underdense amorphous InGaZnO4 of density 4.75 g/cm³, O atom (of those within 4 Å) whose 1s level changes most at an O vacancy holding one H (charge +1) by LAK ΔSCF on r2SCAN geometries (remark: not checked against measurements; a learned potential made the glass; some sites include a lasting rearrangement of the glass) => scatter (1σ) of the core-level O 1s binding-energy shift (over 23 sites) 0.36 eV